{"formula": "In7Sb24AsS48", "sg": "Cm", "xc": "HSE06+D3", "volume [Å^3/atom]": 24.4}
{"formula": "CuMg2InSe4", "sg": "I-42m", "xc": "r2SCAN", "volume [Å^3/atom]": 25.4}